First-principles data

aqueous WO2(OH)-OWO2OH + HF reaction (W–O cleavage, WO3 cluster model), 3 additional explicit waters, etchant concentration 1 mol/L, via initial coordination of the entering group to the metal by ωB97M-V/SMD//B3LYP-D4 (remark: this method missed its lab check; the change with temperature is unreliable; the metal has fewer neighbors than in many solids, so may react far more easily than its film; the metal may hold too few waters; ωB97M-V's barriers on metals are below measured ones; forms with a further bridge, which can be much lower, were left out) → Gibbs free energy barrier at 80 °C (largest rise from the reactants or any preceding minimum) 47.0 kJ mol⁻¹, log10 of the per-bond transition state theory rate in s⁻¹ at 80 °C in 1 M etchant 5.9
Ti silicate Ti-O scission by HF with H3O⁺ (aqueous, cluster model Ti(OH)3-OSi(OH)3), 3 additional explicit water molecules, 1 M preassociated etchant, incoming ligand binds to the metal first by ωB97M-V/SMD//B3LYP-D4 (remark: this method missed its lab check; the change with temperature is unreliable; the metal has fewer neighbors than in many solids, so may react far more easily than its film; the metal may hold too few waters; ωB97M-V's barriers on metals are below measured ones; forms with a further bridge, which can be much lower, were left out) → Gibbs free energy barrier at 80 °C (largest rise from the reactants or any preceding minimum) 32.8 kJ mol⁻¹, log10 of the Eyring rate constant per bond (s⁻¹) at 80 °C and 1 M preassociated etchant 8.0
In–N bond cleavage in In(OH)2(H2O)-NHIn(OH)2(H2O) (a cluster model of InN) by HF together with H3O⁺ in aqueous solution, 3 additional explicit water molecules, 1 M preassociated etchant, incoming ligand binds to the metal first by ωB97M-V/SMD//B3LYP-D4 (remark: this method missed its lab check; the change with temperature is unreliable; the metal has fewer neighbors than in many solids, so may react far more easily than its film; the metal may hold too few waters; ωB97M-V's barriers on metals are below measured ones; forms with a further bridge, which can be much lower, were left out) → Gibbs free energy barrier at 80 °C (largest rise from the reactants or any preceding minimum) 70.0 kJ mol⁻¹, log10 of the Eyring rate constant per bond (s⁻¹) at 80 °C and 1 M preassociated etchant 2.5
splitting of Si(OH)2F–CH3 (a cluster mimicking low-k organosilica) at the Si–C bond by F⁻ in water, 3 extra explicit H2O, [etchant] = 1 M, associative pathway by ωB97M-V/SMD//B3LYP-D4 (remark: this method missed its lab check; the change with temperature is unreliable) → Gibbs free energy barrier at 80 °C (largest rise from the reactants or any preceding minimum) 184.8 kJ mol⁻¹, log10 of the per-bond transition state theory rate in s⁻¹ at 80 °C in 1 M etchant -14.5
reaction of H3O⁺(aq) with the ZrO2 model cluster ZrF3-OZr(OH)3 that hydrolyzes the Zr–O bond, explicit solvation by 3 extra waters, 1 molar etchant, hydrolytic mechanism by ωB97M-V/SMD//B3LYP-D4 (remark: this method missed its lab check; the change with temperature is unreliable; the metal has fewer neighbors than in many solids, so may react far more easily than its film; the metal may hold too few waters; ωB97M-V's barriers on metals are below measured ones; forms with a further bridge, which can be much lower, were left out) → Gibbs free energy barrier at 80 °C (largest rise from the reactants or any preceding minimum) 51.7 kJ mol⁻¹, log10 of the per-bond transition state theory rate in s⁻¹ at 80 °C in 1 M etchant 5.2, Gibbs free energy barrier at 160 °C (largest rise from the reactants or any preceding minimum) 50.5 kJ mol⁻¹, log10 of the per-bond transition state theory rate in s⁻¹ at 160 °C in 1 M etchant 6.9
breaking of the silicon-silicon bond in Si(SiH3)2F-SiH3 (a molecular model of silicon) by HF under aqueous conditions, 3 extra explicit H2O, [etchant] = 1 M, associative pathway by ωB97M-V/SMD//B3LYP-D4 (remark: this method missed its lab check; the change with temperature is unreliable; the vibrations don't confirm a saddle) → Gibbs free energy barrier at 80 °C (largest rise from the reactants or any preceding minimum) 98.5 kJ mol⁻¹, log10 of the per-bond transition state theory rate in s⁻¹ at 80 °C in 1 M etchant -1.7
aqueous cleavage of the Si-O bond of Si(OH)-O at a corner of the prism Si6O9, on the edge between its two triangles, whose other corners bear H (a cluster model of SiO2) by H3PO4, 3 extra explicit H2O, [etchant] = 1 M, associative pathway by ωB97M-V/SMD//B3LYP-D4 (remark: this method missed its lab check; the change with temperature is unreliable) → Gibbs free energy barrier at 80 °C (largest rise from the reactants or any preceding minimum) 99.0 kJ mol⁻¹, log10 of the per-bond transition state theory rate in s⁻¹ at 80 °C in 1 M etchant -1.8, Gibbs free energy barrier at 160 °C (largest rise from the reactants or any preceding minimum) 116.8 kJ mol⁻¹, log10 of the per-bond transition state theory rate in s⁻¹ at 160 °C in 1 M etchant -1.1
aqueous-phase Ge–Ge cleavage reaction of Ge(GeH3)F2-GeH3 (a cluster model for Ge) with HF, microsolvated by 3 additional H2O, c(etchant) = 1 mol/L, direct path without an adduct by ωB97M-V/SMD//B3LYP-D4 (remark: this method missed its lab check; the change with temperature is unreliable; ωB97M-V's barriers for Ge and SiGe are far above those from measured etch rates) → Gibbs free energy barrier at 80 °C (largest rise from the reactants or any preceding minimum) 155.1 kJ mol⁻¹, log10 of the per-bond transition state theory rate in s⁻¹ at 80 °C in 1 M etchant -10.1
wet-etch step in which aqueous F⁻ breaks the B-O bond of the B2O3 cluster model B(OH)2-OB(OH)2, 3 extra explicit H2O, [etchant] = 1 M, associative pathway by ωB97M-V/SMD//B3LYP-D4 (remark: this method missed its lab check; the change with temperature is unreliable) → Gibbs free energy barrier at 80 °C (largest rise from the reactants or any preceding minimum) 78.7 kJ mol⁻¹, log10 of the per-bond transition state theory rate in s⁻¹ at 80 °C in 1 M etchant 1.2
Ge–Si bond-breaking reaction of the SiGe model cluster GeH2(SiH3)-SiH3 with HF and HCl in water, 3 additional explicit water molecules, 1 M preassociated etchant, direct pathway without adduct formation by ωB97M-V/SMD//B3LYP-D4 (remark: this method missed its lab check; the change with temperature is unreliable; ωB97M-V's barriers for Ge and SiGe are far above those from measured etch rates) → Gibbs free energy barrier at 80 °C (largest rise from the reactants or any preceding minimum) 180.6 kJ mol⁻¹, log10 of the Eyring rate constant per bond (s⁻¹) at 80 °C and 1 M preassociated etchant -13.8
aqueous reaction in which the HO2⁻ anion oxidizes the germanium–silicon bond of the SiGe model cluster Ge(SiH3)(OH)2-SiH3, 1 further explicit water, etchant at 1 mol/L, multistep oxidation by ωB97M-V/SMD//B3LYP-D4 (remark: this method missed its lab check; the change with temperature is unreliable; with so few waters the separated reactants lie too high, so the etchant seems too reactive; ωB97M-V's barriers for Ge and SiGe are far above those from measured etch rates) → Gibbs free energy barrier at 80 °C (largest rise from the reactants or any preceding minimum) 37.1 kJ mol⁻¹, log10 of the per-bond transition state theory rate in s⁻¹ at 80 °C in 1 M etchant 7.4
aqueous cleavage of the Si-O bond of Si(OSi(OH)3)F2-OSi(OH)3 (a cluster model of SiO2) by HF with H3O⁺, associative mechanism, 3 additional explicit waters, preformed etchant complex at 1 mol/L by ωB97M-V/SMD//B3LYP-D4 (remark: this method missed its lab check; the change with temperature is unreliable) → Gibbs free energy barrier at 80 °C (largest rise from the reactants or any preceding minimum) 58.9 kJ mol⁻¹, log10 of the Eyring rate constant per bond (s⁻¹) at 80 °C and 1 M preassociated etchant 4.1
aqueous cleavage of the Al-N bond of Al(OH)2(H2O)-NHAl(OH)2(H2O) (a cluster model of AlN) by NH2OH (by its O), 3 additional explicit waters, etchant concentration 1 mol/L, via initial coordination of the entering group to the metal by ωB97M-V/SMD//B3LYP-D4 (remark: this method missed its lab check; the change with temperature is unreliable; the metal has fewer neighbors than in many solids, so may react far more easily than its film; the metal may hold too few waters; ωB97M-V's barriers on metals are below measured ones; forms with a further bridge, which can be much lower, were left out) → Gibbs free energy barrier at 80 °C (largest rise from the reactants or any preceding minimum) 56.4 kJ mol⁻¹, log10 of the per-bond transition state theory rate in s⁻¹ at 80 °C in 1 M etchant 4.5
aqueous cleavage of the Si-O bond of Si(OH)3-OH by acetic acid, 3 extra explicit H2O, [etchant] = 1 M, associative pathway by ωB97M-V/SMD//B3LYP-D4 (remark: this method missed its lab check; the change with temperature is unreliable) → Gibbs free energy barrier at 80 °C (largest rise from the reactants or any preceding minimum) 80.0 kJ mol⁻¹, log10 of the per-bond transition state theory rate in s⁻¹ at 80 °C in 1 M etchant 1.0
the aqueous cleavage of the Ge-Si bond of Ge(OSiH3)3-SiH3 (a cluster model of SiGe under its native oxide) by HF2⁻, 3 further explicit waters, etchant at 1 mol/L, associative path by ωB97M-V/SMD//B3LYP-D4 (remark: this method missed its lab check; the change with temperature is unreliable; B3LYP-D4 and ωB97M-V disagree, so the saddle may be misplaced; ωB97M-V's barriers for Ge and SiGe are far above those from measured etch rates) → Gibbs free energy barrier at 80 °C (largest rise from the reactants or any preceding minimum) 176.4 kJ mol⁻¹, log10 of the per-bond transition state theory rate in s⁻¹ at 80 °C in 1 M etchant -13.2
Ge–Si bond cleavage in GeH(GeH3)(SiH3)-SiH3 (a cluster model of SiGe) by HF2⁻ in aqueous solution, microsolvated by 3 additional H2O, c(etchant) = 1 mol/L, direct path without an adduct by ωB97M-V/SMD//B3LYP-D4 (remark: this method missed its lab check; the change with temperature is unreliable; ωB97M-V's barriers for Ge and SiGe are far above those from measured etch rates) → Gibbs free energy barrier at 80 °C (largest rise from the reactants or any preceding minimum) 176.0 kJ mol⁻¹, log10 of the per-bond transition state theory rate in s⁻¹ at 80 °C in 1 M etchant -13.2